First-principles data

crystal & space group & case & functional & computed energy band gap [eV] \\
\hline
ZnGaAlS2O2 & C2 & +1% biaxial strain in the (001) plane & B1WC & 2.6 \\
Cs2PbS2O8 & R-3m & - & r2SCAN & 4.9 \\
NbNiGe & P6_3mc & - & HSE06 & 0.0 \\
InB3Sb4 & P-4m2 & - & HSE06 & 0.0 \\